crystal, symmetry, system, functional, remark, formation energy [eV/atom]
Mg₃Cu₄In, I4/mmm, -, DFT (LDA), -, -0.1
GaCoF₆, R3̄, -, DFT-PBEsol, -, -2.1
Pb3CaO4, Cmmm, -, DFT (r2SCAN), -, -1.6
Zr2VRh3, Immm, -, PET-OMat-S (machine-learned potential), -, -0.6
Sr₂Au₃Ag₄, Fmmm, -, DFT-PBEsol, -, -0.3
BaPb₂, P6/mmm, -, PET-OMat-S (machine-learned potential), -, -0.4
ScHf₃C₂O₂, P3m1, -, DFT (r2SCAN), -, -2.0
Zr3S2Te4, P3m1, -, HSE06+D3(BJ), doubtful: it includes the strain energy of another functional's geometry, -1.3
Pt₅SnSb, P4/mmm, -, SCAN, doubtful: it includes the strain energy of another functional's geometry, -0.3
Ti₃GaC, Pm3̄m, -, r²SCAN-L, -, -0.7
YSc₃Sb₃Te, Immm, "Immm-ordered, unlike-pair fraction 42%", DFT-PBEsol, -, -1.1
Ca3As2, P63/mmc, -, hybrid DFT (HSE06), -, -1.2
Pt5NiAu4, P4/mmm, -, MACE-MPA-0 (machine-learned potential), -, 0.0
Li₃GaTe₄, I4̄2m, -, DFT (r2SCAN), -, -0.6
Ta₅Nb₅Mn₂, Pmm2, "Pmm2-ordered, unlike-pair fraction 52%", optB88-vdW, doubtful: it includes the strain energy of another functional's geometry, 0.0
CdCu₃O₄, R3̄m, -, SevenNet-l3i5 (machine-learned potential), -, -0.5